{"compound": "Ga₂InAu₂ (0001)", "space_group": "P6₃/mmc, no. 194", "system": "6.6-Å-thick slab", "method": "PBE", "average DOS within approximately ±0.2 eV of the Fermi level [states/eV per atom]": 0.405}
{"compound": "Hf2ZrSe3Te3", "space_group": "Cm", "method": "r2SCAN", "average DOS within approximately ±0.2 eV of the Fermi level [states/eV per atom]": 0.121}
{"compound": "BiPtTe (001)", "space_group": "P2₁3, no. 198", "system": "10.1-Å-thick slab", "method": "PBE", "average DOS within approximately ±0.2 eV of the Fermi level [states/eV per atom]": 0.428}
{"compound": "alpha-Bi2Pd", "space_group": "C2/m", "system": "(110) surface, 8.2 Å film", "method": "PBE", "average DOS within approximately ±0.2 eV of the Fermi level [states/eV per atom]": 0.487}
{"compound": "HfTi₂CN₂ (010)", "space_group": "Imm2, no. 44", "system": "6.5-Å-thick slab", "method": "PBEsol", "average DOS within approximately ±0.2 eV of the Fermi level [states/eV per atom]": 0.306}
{"compound": "SnCuAg₂ (100)", "space_group": "Pmn2₁, no. 31", "system": "9.2-Å-thick slab", "method": "LDA", "average DOS within approximately ±0.2 eV of the Fermi level [states/eV per atom]": 0.267}
{"compound": "NbSe₂", "space_group": "P6₃/mmc, no. 194", "system": "atomically thin sheet, 1 layer thick", "method": "optB88-vdW", "average DOS within approximately ±0.2 eV of the Fermi level [states/eV per atom]": 0.939}
{"compound": "Mo", "method": "r2SCAN", "average DOS within approximately ±0.2 eV of the Fermi level [states/eV per atom]": 0.562, "mean Fermi velocity ⟨vF⟩ [10⁵ m/s]": 8.409}
{"compound": "Al₃NbTi₂ (10-10)", "space_group": "P-3m1, no. 164", "system": "7.8-Å-thick slab", "method": "PBEsol", "average DOS within approximately ±0.2 eV of the Fermi level [states/eV per atom]": 0.889}
{"compound": "ZrSnS4", "space_group": "C2/m", "method": "PBE+D3(BJ)", "average DOS within approximately ±0.2 eV of the Fermi level [states/eV per atom]": 0.089}
{"compound": "TiHf₂C₃ (10-10)", "space_group": "P-3m1, no. 164", "system": "11.1-Å-thick slab", "method": "PBEsol", "average DOS within approximately ±0.2 eV of the Fermi level [states/eV per atom]": 0.468}
{"compound": "TaZrN₂", "space_group": "P-3m1, no. 164", "method": "optB88-vdW", "average DOS within approximately ±0.2 eV of the Fermi level [states/eV per atom]": 0.403, "mean Fermi velocity ⟨vF⟩ [10⁵ m/s]": 4.960}
{"compound": "CoNiSi2", "space_group": "Pmc21", "system": "(010) surface, 17.5 Å film", "method": "r2SCAN", "average DOS within approximately ±0.2 eV of the Fermi level [states/eV per atom]": 0.393}
{"compound": "HfTiSi4", "space_group": "Amm2", "system": "(010) surface, 7.2 Å film", "method": "PBE", "average DOS within approximately ±0.2 eV of the Fermi level [states/eV per atom]": 0.716}
{"compound": "TaW2", "space_group": "P-3m1", "system": "(10-10) surface, 11.8 Å film", "method": "r2SCAN", "average DOS within approximately ±0.2 eV of the Fermi level [states/eV per atom]": 0.635}
{"compound": "MoTiSi₂", "space_group": "Pmn2₁, no. 31", "method": "PBE", "average DOS within approximately ±0.2 eV of the Fermi level [states/eV per atom]": 0.509}